First-principles data

Compound  Symmetry  Functional  Density [g/cm³]  Energy above competing phases [meV/atom]  States at Fermi level [per eV per atom]  observed
LiNiO2  I41/amd, no. 141  r²SCAN+U  4.92  30  0.15  LiNiO2 (rhombohedral CsCl2I type, R-3m): density 4.81 g/cm³